At the RPBE//rev-vdW-DF2 level, the reaction 2 WOCl4(g) + 6 HI(g) → W(s) + WO2Cl2(g) + 3 I2(g) + 6 HCl(g) (remark: this method missed its lab check, putting depositions too far uphill) shows an electronic reaction energy of 1.67 eV, a reaction free energy with each gas at 1 bar (200 °C) of 0.52 eV, a reaction free energy with each gas at 1 bar (300 °C) of 0.26 eV and a reaction free energy with each gas at 1 bar (400 °C) of 0.00 eV.